Calculated properties

PbRuF5 [C2/c]
functional: r2SCAN
distance to the next valence band of its spin: 0.24 eV

RbNaCoBr4 [P21/m]
functional: r2SCAN+U+rVV10
distance to the next valence band of its spin: 0.00 eV

Na5Gd4Si4O16F [I-4, no. 82]
functional: r2SCAN
distance to the next valence band of its spin: 0.01 eV

C10H6Br2Cl4CuN2 [C2/c, no. 15]
functional: r2SCAN+rVV10
distance to the next valence band of its spin: 0.00 eV

Pb2VCl6 [R-3]
functional: r2SCAN+U+rVV10
distance to the next valence band of its spin: 0.00 eV

LiInPu2Cl8 [P2/m]
functional: r2SCAN+rVV10
distance to the next valence band of its spin: 0.01 eV

GdAuTe2 [P-42_1m, no. 113]
functional: r2SCAN+rVV10
distance to the next valence band of its spin: 0.00 eV

RbFeBP2O8(OH) [P2_1/c, no. 14]
functional: r2SCAN+U
distance to the next valence band of its spin: 0.01 eV

CuCdCr4O8 [I-4m2]
functional: r2SCAN+U
distance to the next valence band of its spin: 0.00 eV

Ca2TiReO6 [P21/m]
functional: r2SCAN+U
distance to the next valence band of its spin: 0.00 eV

LaGdO2Br2 [P4mm, no. 99]
functional: r2SCAN+rVV10
distance to the next valence band of its spin: 0.00 eV

CsEuW2O8 [C2/c, no. 15]
functional: r2SCAN
distance to the next valence band of its spin: 0.04 eV

Na2FeRhO4 [P2/m, no. 10]
functional: r2SCAN+U
distance to the next valence band of its spin: 0.17 eV

C7H8MnO7 [P3_221, no. 154]
functional: r2SCAN+rVV10
distance to the next valence band of its spin: 0.00 eV

Li5AmO5 [C2/m]
functional: r2SCAN
distance to the next valence band of its spin: 0.09 eV

In2NbBr4Cl2 [C2/m, no. 12]
functional: r2SCAN+rVV10
distance to the next valence band of its spin: 1.08 eV